{"compound": "monoclinic ZrO2", "space_group": "P21/c, no. 14", "system": "F on the O site neighboring N on the O site, charge +1, spin 1/2, on the O site with 3 Zr at a mean 2.09 Å and the O site with 3 Zr at a mean 2.09 Å, about C1 symmetry, nucleus: Zr with 5 O at 2.04 to 2.23 Å, 1 F at 2.20 Å and 1 N at 2.20 Å, 2.2 Å from the atom with the most spin", "method": "r2SCAN on HSE06 geometries", "remark": "this charge is never the stable one; the isotropic part is numerically unsure by about 3 MHz; the isotropic part lacks core polarization; in a test radical the isotropic part was over 25% off the all-electron value", "isotropic component of the ⁹¹Zr hyperfine tensor [MHz]": 11.7}
{"compound": "HfZrO4", "space_group": "Pc, no. 7", "system": "Y on the Hf site, polar orthorhombic phase, Hf and Zr in alternate (001) planes, charge +1, spin 1, about C1 symmetry, nucleus: Zr with 7 O at 2.06 to 2.24 Å, 4.21 Å from the atom with the most spin", "method": "DD-PBE0 on HSE06 geometries", "remark": "a lower, rearranged state exists; the defect's images may have set the spin's place; the isotropic part is numerically unsure by about 3 MHz; the isotropic part lacks core polarization", "isotropic component of the ⁹¹Zr hyperfine tensor [MHz]": 5.88}